{"formula": "MgAl2O4 (magnesium aluminum oxide)", "sg": "#227", "case": "mode I cleavage on (111), spinel, separation between atomic planes spaced 0.58 Å, one face terminated by Mg, the other by Al", "xc": "r²SCAN", "remark": "not checked against measurements", "peak tensile stress in unrelaxed cleavage [GPa]": 49.3, "displacement jump at peak traction [Å]": 0.6}
{"formula": "CdSe", "sg": "F-43m", "case": "cleavage on the (100) plane, cut between atomic planes 1.53 Å apart, with Se outermost on one side and Cd on the other", "xc": "r²SCAN+rVV10 on r²SCAN geometries", "remark": "not checked against measurements", "critical stress σc for rigid cleavage, estimated at the r²SCAN peak-stress opening [GPa]": 16.6}
{"formula": "GaP (gallium(III) phosphide)", "sg": "#216", "case": "mode I cleavage on (111), cleaved between atomic layers 2.36 Å apart, one surface Ga-terminated and the other P-terminated", "xc": "r²SCAN", "remark": "not checked against measurements", "peak tensile stress in unrelaxed cleavage [GPa]": 20.8, "displacement jump at peak traction [Å]": 0.6}
{"formula": "AlN", "sg": "F-43m", "case": "cleavage on the (111) plane, cut between atomic planes 1.89 Å apart, with Al outermost on one side and N on the other", "xc": "r²SCAN", "remark": "not checked against measurements", "peak tensile stress in unrelaxed cleavage [GPa]": 55.9, "displacement jump at peak traction [Å]": 0.6}